Calculated properties

- K3Au3Bi2 [R-3m]: r2SCAN ε$_∞$ (r2SCAN) 11.96
- CsAcPo$_2$ [R3m]: HSEsol ΔE$_f$ -1.47 eV atom⁻¹
- C$_5$H$_4$O$_2$S$_2$ [P-1]: r2SCAN+D4 computed minimum direct band gap 2.43 eV
- rhodium vanadate [I4$_1$md]: r2SCAN D$_{calc}$ 5.96 g/cm³, E$_{compound}$ − E$_{competing}$ phases 18 meV per atom, cohesive energy (E$_{coh}$) 5.41 eV atom⁻¹
- 2H-copper scandium oxide: r2SCAN ΔE$_f$ -2.59 eV atom⁻¹
- Ti$_2$FeCoSb$_2$ [I-42d]: PBE atomic volume 17.3 Å³/atom
- InTaOBr$_4$ [P4]: r2SCAN ΔE$_f$ -1.38 eV atom⁻¹
- Ba$_3$Nb$_2$W$_2$O$_{13}$ [I4/mmm], no spin: r2SCAN atomic volume 13.6 Å³/atom